Cs2SmYS4 in P2/m was studied in r2SCAN+rVV10, where its electron effective mass equals 0.51 m_e. Pt2Rh4Ta in P1 was studied in r2SCAN, where its states at Fermi level with spin-orbit coupling equals 0.88 per eV per atom and its cohesive energy with spin-orbit coupling equals 5.95 eV/atom. Within r2SCAN, Nb3Cs2F9 in C2/m is found to have a volume of 19.7 Å³/atom. InCs2Sb in Amm2 was studied in r2SCAN+rVV10, where its energy above hull equals 86 meV/atom, its cohesive energy equals 2.23 eV/atom, its density equals 4.35 g/cm³ and its formation energy with spin-orbit coupling equals -0.481 eV/atom. Within r2SCAN+U, BiMn2O6As in Pnma is found to have a quadrupole coupling size (As) of 9.95 MHz and a highest NQR line (As) of 5.32 MHz. Mo4Ta5Hf in P4/mmm was studied in r2SCAN, where its nearest neighbours (Ta–Mo) equals 2.73 Å and its nearest neighbours (Hf–Ta) equals 3.00 Å. Cr2ScBaO8 in P-3m1 was studied in r2SCAN+U, where its site moments (Cr) equals 0.43 μB. Within r2SCAN, Hf2Co3Ga in P63/mmc is found to have a colour CIELAB (L*) of 80, a colour CIELAB (a*) of -1, a colour CIELAB (b*) of -3 and a colour CIELAB (C*) of 3. Within r2SCAN+rVV10, C8H11N3O4 in P21 is found to have a bulk over shear modulus of 2.72, a longitudinal sound speed of 4.61 km/s, a transverse sound speed of 2.29 km/s, a mean sound speed of 2.57 km/s, a Debye temperature of 376 K and a minimum lattice thermal conductivity of 1.2 W/(m K). CrNi2K2Se4 in C2/m was studied in r2SCAN, where its magnetic moment equals 0.00 μB/atom. Ag3Y2Ba in P4/mmm was studied in r2SCAN, where its mean Bader charge (Ba) equals 1.06 e, its mean Bader charge (Y) equals 1.60 e and its mean Bader charge (Ag) equals -1.42 e. Within r2SCAN, Tc2YBa3O9 in P63/mmc is found to have a magnetic moment of 0.00 μB/atom. Within r2SCAN+rVV10, Li2Sb4S7 in P-1 is found to have a nearest neighbours (Sb–S) of 2.43 Å and a nearest neighbours (Li–S) of 2.50 Å. Hf8C4N3 in C2/m was studied in r2SCAN, where its mean Bader basin volume (Hf) equals 12.6 Å³, its mean Bader basin volume (C) equals 13.7 Å³ and its mean Bader basin volume (N) equals 12.6 Å³. C12H12I3N2Sb in P-1 was studied in r2SCAN+rVV10, where its elastic constant (C24) equals -1.5 GPa, its elastic constant (C25) equals 0.1 GPa, its elastic constant (C26) equals 17.7 GPa, its elastic constant (C34) equals 1.0 GPa, its elastic constant (C35) equals -0.6 GPa and its elastic constant (C36) equals 0.7 GPa. C8H18BrLiN2O4 in Fdd2 was studied in HSE06, where its computed band gap equals 5.88 eV. Within r2SCAN+rVV10, C28H24N6NiO4S4 in P-1 is found to have a nearest neighbours (Ni–S) of 2.14 Å. MnNdPO in P4/nmm was studied in r2SCAN, where its bulk over shear modulus equals 1.77, its longitudinal sound speed equals 4.93 km/s, its transverse sound speed equals 2.80 km/s, its mean sound speed equals 3.11 km/s, its Debye temperature equals 357 K and its minimum lattice thermal conductivity equals 0.87 W/(m K). Within HSE06, TcLa2O5 in I4/m is found to have a computed band gap of 1.93 eV. Within r2SCAN, Sn3Ga3Sc2 in Pmmm is found to have a volume of 20.8 Å³/atom. Within r2SCAN, Al3RhCa3Si2 in P-62m is found to have a shear modulus of 45.9 GPa, a Young's modulus of 115 GPa, a Poisson ratio of 0.25, a density of 3.35 g/cm³, a hydrostatic bulk modulus of 76.0 GPa and a universal anisotropy index of 0.57. ZrV2Ga4 in I4/mmm was studied in r2SCAN, where its formation energy equals -0.50 eV/atom. In5Te in Cmmm was studied in r2SCAN, where its states at Fermi level with spin-orbit coupling equals 0.37 per eV per atom. Within r2SCAN+U, Eu2CoS2O14Te2 in P-1 is found to have a plasma frequency of 0.39 eV, a rms Fermi velocity of 0.47 ×10⁵ m/s, a resistivity times mean free path of 192 ×10⁻¹⁶ Ω m², a lowest plasma frequency of 0.14 eV, a highest plasma frequency of 0.64 eV and a resistivity times mean free path along best axis of 86.9 ×10⁻¹⁶ Ω m².